{"formula": "triclinic C13H7NF4", "sg": "#2", "case": "(101)-oriented surface", "xc": "r2SCAN+rVV10", "E_vac − E_VBM [eV]": 5.52}
{"formula": "half-Heusler TiCoSb", "sg": "F-43m", "case": "(110) surface, no spin", "xc": "r²SCAN", "E_vac − E_VBM [eV]": 4.42}
{"formula": "monoclinic LiYO2", "sg": "P21/c", "case": "(10-1) surface", "xc": "r²SCAN", "E_vac − E_VBM [eV]": 5.26}
{"formula": "pyrite-type MgSe2", "case": "(100)-oriented surface", "xc": "r2SCAN+rVV10", "E_vac − E_VBM [eV]": 5.68}
{"formula": "chalcopyrite magnesium germanium arsenide", "case": "(110)-oriented surface", "xc": "r²SCAN", "E_vac − E_VBM [eV]": 5.43}
{"formula": "orthorhombic Ba3SiI2", "sg": "#70", "case": "(010)-oriented surface", "xc": "r2SCAN+rVV10", "E_vac − E_VBM [eV]": 2.60}
{"formula": "CoSbS", "sg": "Pbca", "case": "(001) surface, no spin", "xc": "r²SCAN", "E_vac − E_VBM [eV]": 5.29}
{"formula": "trigonal Na2BaMg(PO4)2", "sg": "#147", "case": "(01-12)-oriented surface", "xc": "r²SCAN", "E_vac − E_VBM [eV]": 6.20}
{"formula": "rhombohedral Bi2SnSe4", "sg": "#166", "case": "(0001)-oriented surface", "xc": "r2SCAN+rVV10", "E_vac − E_VBM [eV]": 5.84}
{"formula": "monoclinic lanthanum metaborate", "sg": "#15", "case": "(10-1)-oriented surface", "xc": "r²SCAN", "E_vac − E_VBM [eV]": 6.53}
{"formula": "monoclinic HgCdSeS", "sg": "#9", "case": "(010)-oriented surface", "xc": "r²SCAN", "E_vac − E_VBM [eV]": 5.86}
{"formula": "rhombohedral Ge3As2Te6", "sg": "#166", "case": "(0001)-oriented surface", "xc": "r2SCAN+rVV10", "E_vac − E_VBM [eV]": 4.61}